HSE gives RbTaO3 (No. 221) (lattice parameters set to KTaO3 values) an avg. NN distance rNN of 2.158 Å and a mean Rb-site bond distance (CN = 12) of 2.819 Å.

r²SCAN predicts that wurtzite InAs (P63mc) (+4.5% shear strain between [0001] and [1-100]) has an avg. NN distance rNN of 2.636 Å, a shortest As nearest-neighbour distance of 2.634 Å and a longest As–neighbour distance in the first coordination sphere of 2.656 Å.

GGA-PBEsol gives ScHfIrCo (F-43m) (+2% biaxial strain in the (110) plane, other dimensions held) an avg. NN distance rNN of 2.761 Å, a shortest Co nearest-neighbour distance of 2.759 Å and a longest Co–neighbour distance in the first coordination sphere of 2.802 Å.

r²SCAN predicts that YAu4Li2 (No. 139) (lattice parameters set to YAu4Ag2 values) has an avg. NN distance rNN of 2.822 Å and a mean Li-site bond distance (CN = 10) of 2.848 Å.

r²SCAN predicts that TaPd4 (No. 87) (lattice parameters set to TaNi4 values) has an avg. NN distance rNN of 2.537 Å and a mean Pd-site bond distance (CN = 12) of 2.553 Å.

HSE06+D3 predicts that SnPt2S3Se3 (P3m1) (-2.4% biaxial strain in the (0001) plane, other dimensions held) has an avg. NN distance rNN of 2.471 Å, a shortest Sn nearest-neighbour distance of 2.628 Å and a longest Sn–neighbour distance in the first coordination sphere of 2.632 Å.

GGA-PBEsol gives ZnNiO2 (R3m) (spins 90° spiral) an avg. NN distance rNN of 1.939 Å.

r²SCAN gives InGa6P3As4 (No. 160) (+3% biaxial strain in (0001), no Poisson relaxation) an avg. NN distance rNN of 2.441 Å, a shortest P nearest-neighbour distance of 2.372 Å and a longest P–neighbour distance in the first coordination sphere of 2.541 Å.

r²SCAN predicts that Sc6In2CN (No. 123) ([110]–[001] shear strain: +0.75%) has an avg. NN distance rNN of 2.432 Å, a shortest C nearest-neighbour distance of 2.253 Å and a longest C–neighbour distance in the first coordination sphere of 2.265 Å.

r²SCAN predicts that ordered TaMo0.75W0.25 (No. 123) (lattice parameters set to Ta4Nb3W values) has an avg. NN distance rNN of 2.843 Å and a mean Mo-site bond distance (CN = 8) of 2.844 Å.

r²SCAN gives ordered Cd0.8Hg0.2Te0.4Se0.6 (No. 8) (+3% biaxial strain in (100), no Poisson relaxation) an avg. NN distance rNN of 2.745 Å, a shortest Hg nearest-neighbour distance of 2.742 Å and a longest Hg–neighbour distance in the first coordination sphere of 2.776 Å.

HSE predicts that Sc6AsN5 (No. 157) (+1% biaxial strain in (0001), no Poisson relaxation) has an avg. NN distance rNN of 2.142 Å, a shortest As nearest-neighbour distance of 2.584 Å and a longest As–neighbour distance in the first coordination sphere of 2.757 Å.